Computed values

We ran r2SCAN with HSE06 band edges on crystalline AlRe deposited on amorphous HfO2, with 2 interfacial O atoms per nm² (remark: a learned potential made the glass; doubtful) and found that its hole barrier height is 3.959 eV.
When VP on ZnO(10-10) is calculated with r2SCAN with HSE06 band edges (remark: this method failed its lab check), the electron barrier height is -0.08 eV and the hole barrier height is 2.58 eV.
When IrO2 on GaN(10-10) is calculated with DFT (r2SCAN), the interfacial energy σ is 0.40 J m⁻².
When Ag3Sn(021) on a BaGeO3(001) substrate is calculated with r2SCAN+rVV10 with HSE06 band edges (remark: this method failed a lab check: a barrier's change between two metals on one substrate), the electron barrier height is 1.31 eV and the hole barrier height is 4.20 eV.